Simulation summary

compound & symmetry & method & Hill-averaged shear modulus GH [GPa] & Young's modulus (Voigt–Reuss–Hill average) [GPa] & polycrystalline Poisson's ratio ν (Hill average) & isotropic aggregate VP [km/s] & aggregate shear-wave velocity VS [km/s] & θD^el [K] \\
\hline
Cu2Nb4O11 & C2/m & SevenNet-0+D3(BJ) (machine-learned potential) & 13.94 & 39.40 & 0.413 & 4.492 & 1.727 & 241.4 \\